## Sc3RuRh2Ga3(10-10) slab in P-62m, 6.3 Å film
BEEF-vdW results
work function: 3.9 eV

## MgLaPdAg(11-20) slab in R3m, 4.6 Å film
r²SCAN results
surface energy: 1.0 J/m²

## Pt4Pd3Sb in C2/m, Sn substituting for Sb, 1 in 4
r²SCAN results
remark: doubtful: the k-mesh, or the interpolation on it, may be too coarse
density of states within about 0.4 eV of the Fermi level: 0.938 states/eV per atom

## ordered Cd3SnS2Te1.5Se0.5 in Fmm2
PET-OMat-S (machine-learned potential) results
formation energy: -0.4 eV per atom

## perovskite ScCrO3(001) slab, 7.5 Å film
GGA-PBEsol results
remark: not the ground state
largest spin moment on one atom: 2.417 μB

## In6Ga4Al2GeSb11 in Fmm2
r²SCAN results
lattice constant a: 8.844 Å
lattice constant b: 8.915 Å
lattice constant c: 38.30 Å

## Ca2Pt3PdSi4 in C222, Sb_Si defect (site 2 of 3), 1 in 12
r²SCAN results
lattice constant a: 6.020 Å
lattice constant b: 6.003 Å
lattice constant c: 9.854 Å
mean distance from the doped site to its 4 nearest neighbours: 2.615 Å
change in volume per atom: 2.548 %

## Na2MgSnSe4(100) slab in I-4, 17.2 Å film
DFT-LDA results
remark: doubtful: it includes the strain energy of another functional's geometry
surface energy: 0.4 J/m²